Calculated properties

At the DFT (PBE) level, PtTi₃S₈ in #166 (remark: without LO-TO splitting) shows an ω_max(Γ) of 354 cm⁻¹.
According to LAK, Ti₃HfSi₂Ge₂ in #6 (pressure: 3 GPa) has a DOS near EF (about ±0.2 eV) of 0.236 states/eV per atom.
At the TPSS level, full-Heusler AlFe₂V (remark: doubtful) shows a DOS near EF (about ±0.2 eV) of 0.049 states/eV per atom.
According to Stillinger-Weber (force field), HgZnSTe in #160 has a lowest optical phonon frequency at Γ (imaginary shown as negative) of 60.00 cm⁻¹.